Calculated properties

Calculations on Cs2HfTe2Se [C2221] with r2SCAN meta-GGA yield a magnetic moment of 0.0 μB per atom.

With HSE06 hybrid DFT, we obtain for orthorhombic sodium aluminum hydroxycarbonate [Imma] a magnetic moment of 0.0 μB per atom.

Calculations on orthorhombic CsAgCl2 with HSE06 hybrid DFT yield a magnetic moment of 0.0 μB per atom.

With HSEsol, we obtain for tetragonal Ba2HgWO6 [I4/m] a magnetic moment of 0.0 μB per atom.

With r2SCAN+rVV10, we obtain for tetragonal AgCuS2 [I-42d] a magnetic moment of 0.0 μB per atom.

Calculations on Li3MnAgAs2 [I212121] with r2SCAN meta-GGA yield a magnetic moment of 0.0 μB per atom.

With DFT (PBE), we obtain for MnFe2Co [Fm-3m] a magnetic moment of 2.0 μB per atom.

Calculations on orthorhombic K2ZnTe2 [Ibam] with r2SCAN meta-GGA yield a magnetic moment of 0.0 μB per atom.

With DFT (PBE), we obtain for rhombohedral samarium monoaluminate [R-3c] (remark: 4f moments left out) a magnetic moment of 0.0 μB per atom.

Calculations on α-Na2Ti3Cl8 with r2SCAN meta-GGA yield a magnetic moment of 0.0 μB per atom.

With r2SCAN meta-GGA, we obtain for trigonal MnCuGe [P3m1] a magnetic moment of 1.3 μB per atom.

With r2SCAN meta-GGA, we obtain for tetragonal SnGe8Si [I-4] a magnetic moment of 0.0 μB per atom.

With DFT (PBE), we obtain for roquesite (copper indium disulfide) a magnetic moment of 0.0 μB per atom.

With HSE06+D3, we obtain for triclinic SO3I2Cl [P-1] a magnetic moment of 0.0 μB per atom.

Calculations on monoclinic CsFeRu2O8 [C2/m] with r2SCAN+U (remark: the magnetic order is undecided) yield a magnetic moment of 0.0 μB per atom.

With r2SCAN meta-GGA, we obtain for cubic GdGa3 [Pm-3m] a magnetic moment of 0.0 μB per atom.

With DFT (PBE), we obtain for Cs2Ag2TiTe4 [P42/nnm] a magnetic moment of 0.0 μB per atom.

With DFT (PBE), we obtain for orthorhombic Tb3Ni3Ga2 [Cmcm] (remark: 4f moments left out) a magnetic moment of 0.0 μB per atom.

With r2SCAN meta-GGA, we obtain for orthorhombic Pa2FeSi3 [Imm2] a magnetic moment of 0.0 μB per atom.

With DFT (PBE), we obtain for cubic LiPt3O4 [Pm-3n] a magnetic moment of 0.0 μB per atom.

With r2SCAN meta-GGA, we obtain for K2Cd(N3)4 [P2] a magnetic moment of 0.0 μB per atom.

With r2SCAN+U, we obtain for NaCaFeF6 [P312] (remark: the magnetic order is undecided) a magnetic moment of 0.0 μB per atom.

Calculations on orthorhombic magnesium disulfate [Cmcm] with r2SCAN meta-GGA yield a magnetic moment of 0.0 μB per atom.

Calculations on cubic FeCo3H [Pm-3m] with DFT (PBE) yield a magnetic moment of 1.4 μB per atom.

Calculations on MnInO3 [R3] with r2SCAN+U yield a magnetic moment of 0.8 μB per atom.

With r2SCAN meta-GGA, we obtain for cubic Nd8Pt9Sb7 [F-43m] (remark: 4f moments left out) a magnetic moment of 0.0 μB per atom.

Calculations on orthorhombic CaYRu2O6 [Amm2] with r2SCAN meta-GGA yield a magnetic moment of 0.0 μB per atom.

With r2SCAN meta-GGA, we obtain for orthorhombic Mn3Ru [Cmcm] a magnetic moment of 1.0 μB per atom.

Calculations on cubic CsMgVO4 [F-43m] with r2SCAN meta-GGA yield a magnetic moment of 0.0 μB per atom.

Calculations on tetragonal dipotassium pentafluoroaluminate [P4/mmm] with DFT (PBE) yield a magnetic moment of 0.0 μB per atom.

Calculations on tetragonal Ni5Zn3Al2 [P4/mmm] with r2SCAN meta-GGA yield a magnetic moment of 0.0 μB per atom.

Calculations on rhombohedral ScNiAl6 [R-3m] with r2SCAN meta-GGA yield a magnetic moment of 0.0 μB per atom.